First-principles data

[r2SCAN on r2SCAN+rVV10 geometries] (101) surface of α-cristobalite SiO2 bearing 2.4 trimethylsiloxy and 2.4 OH groups per square nanometer, O atom (in a molecule with no bond to the surface; bonded to H and C; accepting an H bond from O, donating an H bond to O) of intact adsorbed BuOH, coverage 0.61 × 10¹⁴ cm⁻² (remark: one of several forms of this termination): O Bader charge (ground state) = -1.21 e, Bader charge on core-ionised O, counting the hole's positive charge = -0.73 e, number of electrons gained by the adsorbate on core-hole formation from Bader analysis, which overestimates the charge transfer = 0.13
[DFT-r2SCAN] monoclinic HfO2 in P21/c, La on Hf's site next to S on O's site, charge +1, on the O site with 3 Hf at 2.04 to 2.14 Å: net Bader charge of one oxygen atom located 2.4 Å from the center of the defect, for the lower-valued of 2 kinds of site there = -1.35 e, Bader charge of one O atom 2.4 Å from the defect center (higher value of the 2 types at that distance) = -1.29 e, net atomic charge from Bader analysis for one O atom 2.6 Å from the center of the defect = -1.34 e, Hf Bader charge (mean of 2 atoms, 2.6 Å from defect centre) = 2.54 e, net atomic charge from Bader analysis for one O atom 2.8 Å from the center of the defect = -1.28 e, net Bader charge of one oxygen atom located 2.9 Å from the center of the defect, for the lower-valued of 2 kinds of site there = -1.29 e
[r2SCAN on r2SCAN+rVV10 geometries] clean monoclinic ZrO2(-111) surface, surface O atom (bonded to 2 Zr, and to Al of the adsorbate; level with the adsorbate-free surface's top heavy atom) beside intact adsorbed AlCl3, coverage 0.75 × 10¹⁴ cm⁻² (remark: at best metastable, as a reacted form is lower): O Bader charge (ground state) = -1.46 e, Bader charge on core-ionised O, counting the hole's positive charge = -0.87 e